First-principles data

CCSD(T)//ωB97X-D3(BJ) gives the gas-phase dissociation Ge(GeH3)Cl3 → GeCl3 + GeH3 (remark: not checked against measurements) a dissociation energy at 0 K of 2.95 eV. CCSD(T)//ωB97X-D3(BJ) gives the gas-phase dissociation GaMe2(nBu) → GaMe(nBu) + CH3 (remark: not checked against measurements) a dissociation energy at 0 K of 3.27 eV. PBE0-D3(BJ)//ωB97X-D3(BJ) gives the gas-phase dissociation AlCl2(iPr-amd) → AlCl(iPr-amd) + Cl (iPr-amd: N,N'-diisopropylacetamidinato) (remark: not checked against measurements) a dissociation energy at 0 K of 5.27 eV. CCSD(T)//ωB97X-D3(BJ) predicts that the dissociation of gaseous TaCl$_5$(PH$_3$) into TaCl$_5$ and PH$_3$ (remark: not checked against measurements) has a dissociation energy at 0 K of 0.64 eV. PBE0-D3(BJ)//ωB97X-D3(BJ) gives the gas-phase dissociation MoO2(NH2)(iPr-amd) → MoO2(NH2) + iPr-amd (iPr-amd: N,N'-diisopropylacetamidinato) (remark: not checked against measurements) a dissociation energy at 0 K of 3.78 eV. B2GP-PLYP-D3(BJ)//ωB97X-D3(BJ) gives the gas-phase dissociation Hf(OMe)4(PMe3) → Hf(OMe)3(PMe3) + OCH3 (remark: not checked against measurements) a dissociation energy at 0 K of 5.11 eV. B2GP-PLYP-D3(BJ)//ωB97X-D3(BJ) gives the gas-phase dissociation Se(tBu)2 → Se(tBu) + tBu (remark: not checked against measurements) a dissociation energy at 0 K of 2.34 eV. CCSD(T)//ωB97X-D3(BJ) predicts that the gas-phase dissociation YCl2(OSiMe3) → YCl2 + OSiMe3 (remark: not checked against measurements) has a dissociation energy at 0 K of 5.96 eV.